First-principles data

Y3ThP4 [Cmmm, no. 65]; r2SCAN; ε_2 at 3 eV excluding the intraband (Drude) term 9.5; ε_2 at 5 eV excluding the intraband (Drude) term 9.2
Nb4Zn [Fmmm, no. 69]; r2SCAN; ε_2 at 0.5 eV excluding the intraband (Drude) term 116; ε_2 at 0.75 eV excluding the intraband (Drude) term 84; ε_2 at 1 eV excluding the intraband (Drude) term 41; ε_2 at 1.25 eV excluding the intraband (Drude) term 29; ε_2 at 1.5 eV excluding the intraband (Drude) term 23; ε_2 at 2 eV excluding the intraband (Drude) term 21
Ca2Pd5Pt5 [Pmmm, no. 47]; r2SCAN; ε_2 at 0.5 eV excluding the intraband (Drude) term 86; ε_2 at 0.75 eV excluding the intraband (Drude) term 37; ε_2 at 1 eV excluding the intraband (Drude) term 48; ε_2 at 1.25 eV excluding the intraband (Drude) term 36; ε_2 at 1.5 eV excluding the intraband (Drude) term 32; ε_2 at 2 eV excluding the intraband (Drude) term 20
Hf6MnZn5 [Immm, no. 71]; r2SCAN; ε_2 at 3 eV excluding the intraband (Drude) term 17; ε_2 at 5 eV excluding the intraband (Drude) term 8.0